crystal	space group	system	method	remark	binding energy to the dislocation (positive if they attract, Fermi level 0.69 eV above the valence band) [eV]	binding energy to the dislocation (positive if they attract, Fermi level 1.38 eV above the valence band) [eV]
SiC (silicon carbide)	P6_3mc, hexagonal	C substituting for Si at an a-type threading edge dislocation (TED), 4H, Burgers vector b = 1/3⟨11-20⟩, dislocation line ∥ [0001], (1-100) glide plane, most stable core found, one defect every 10.1 Å along the dislocation	DFT-r2SCAN	this method missed its lab check in Si; the core shifts or is rebuilt, so it depends on the defects' spacing; may not be converged with the cell's size; a better reconstructed core would probably bind less	4.14	4.14